Computed values

Compound, Space group, Method, Result
trigonal Br6 Li1 Rb1 Zr1, P-31c, r2SCAN+rVV10 shifted to the HSE06 gap, "photon energy hν at the 1 per micron onset of direct absorption 4.12 eV; computed optical absorption onset relative to E_g 0.02 eV; photon energy hν at the 10 per micron onset of direct absorption 4.19 eV; linear absorption coefficient (direct transitions, 589 nm) 0.00 per μm; ideal solar cell efficiency η (thickness L = 0.5 μm, direct absorption) 0.0 %"
tetragonal Np1 O12 Ta4, I4/mmm, DFT (r2SCAN), site-resolved magnetic moment (Np) 2.70 Bohr magnetons
double perovskite Sr2CrSbO6, I4/m, r2SCAN+U, effective mass of conduction electrons within the a–b plane 0.74 m_e; m_e* along c 0.84 m_e
orthorhombic Ag1 Ir2 Zn3, Cmmm, DFT (r2SCAN), ε_2 at 0.5 eV excluding the intraband (Drude) term 28; ε_2 at 0.75 eV excluding the intraband (Drude) term 25; ε_2 at 1 eV excluding the intraband (Drude) term 29; ε_2 at 1.25 eV excluding the intraband (Drude) term 24; ε_2 at 1.5 eV excluding the intraband (Drude) term 22; ε_2 at 2 eV excluding the intraband (Drude) term 22